{"formula": "Zr2V2GeSi", "sg": "P4mm", "case": "neutral germanium monovacancy (v_{Ge}), 24-atom supercell, elemental reference states", "xc": "DFT (PBEsol)", "formation enthalpy [eV]": 4.34}
{"formula": "zinc blende aluminum phosphide (1 1 0)", "case": "d_slab = 15.5 Å", "xc": "r2SCAN meta-GGA", "valence band maximum below the vacuum level [eV]": 6.01}
{"formula": "HfTi3O8", "sg": "Immm", "case": "neutral titanium monovacancy (VTi) (site 2 of 2), 36 atoms per supercell", "xc": "HSE06 hybrid DFT", "remark": "doubtful", "cell spin magnetic moment [μ_B]": 4}
{"formula": "MnCoF4", "sg": "Cmm2", "xc": "LAK", "remark": "doubtful", "calculated width of the largest electronic gap close to E_F [eV]": 2.036}
{"formula": "CsCNO (0 0 1)", "sg": "Pnma", "case": "d_slab = 11.2 Å", "xc": "PBE+D4", "calculated VBM–CBM gap [eV]": 4.51}
{"formula": "Al2SeS", "case": "iodine on the selenium site (ISe) in a sheet, sublattice concentration 1/9", "xc": "TPSS", "remark": "doubtful: the moment doesn't fit the electron count, so bands are partly filled on this k-mesh", "cell spin magnetic moment [μ_B]": 0.747, "max. atomic spin moment m_s [μ_B]": 0.014}
{"formula": "NbW2CN2", "sg": "P-6m2", "xc": "MS2", "remark": "doubtful", "average DOS within approximately ±0.4 eV of the Fermi level [states/eV per atom]": 0.265}
{"formula": "HfSSe", "sg": "P2/m", "case": "two-dimensional (2D) nanosheet, N = 4 layers", "xc": "PBE+D3(BJ)", "valence band maximum below the vacuum level [eV]": 5.70}
{"formula": "W2CoNi", "sg": "Pmmm", "xc": "DFT (PBE)", "average volume per atom [Å^3/atom]": 13.3}
{"formula": "Al4As3Sb", "sg": "P3m1", "case": "neutral aluminum monovacancy (VAl) (site 1 of 4), 32-atom supercell, elemental reference states", "xc": "DFT (PBEsol)", "formation enthalpy [eV]": 3.33}
{"formula": "PdNi5", "case": "(100) film, about 8 Å thick ({110} on the underlying cubic axes), with Pt for the outermost Ni", "xc": "PBE+rVV10L", "E_vac − E_F [eV]": 5.47}
{"formula": "CuZr2Sb3", "sg": "P-4m2", "xc": "DFT (PBEsol)", "average DOS within approximately ±0.4 eV of the Fermi level [states/eV per atom]": 0.591}
{"formula": "Li3AlGa2S3Se3 (0 1 0)", "sg": "Cm", "case": "d_slab = 11.0 Å", "xc": "HSE06@PBE", "valence band maximum below the vacuum level [eV]": 6.34}
{"formula": "GaAlNP", "sg": "P3m1", "case": "(11-20) surface, 7.0 Å film", "xc": "HSE03", "calculated VBM–CBM gap [eV]": 1.88}
{"formula": "In3P2Sb", "sg": "P3m1", "case": "neutral phosphorus interstitial (P_{i}), in-plane biaxial strain of +2%, (0001) orientation (pseudocubic {111}), 24-atom simulation cell", "xc": "DFT (PBEsol)", "maximum atomic displacement in the host lattice [Å]": 2.201}
{"formula": "MoPb2", "sg": "P6222", "case": "(0001) surface, 10.1 Å film", "xc": "DFT (PBEsol)", "E_vac − E_F [eV]": 3.77}